compound & symmetry & system & method & result \\
\hline
S & P3$_2$21 & substitutional Sb (Sb$_\text{S}$), 1 in every 27 substituted & DFT (r2SCAN) & calculated E$_{LUMO}$ − E$_{HOMO}$ 1.187 eV \\
WReO6 & Pmma & N substituting for O (site 5 of 5), 1 in 24 & DFT (r2SCAN) & electronic DOS in a window of about ±0.4 eV centered on the Fermi energy 0.135 states/eV per atom \\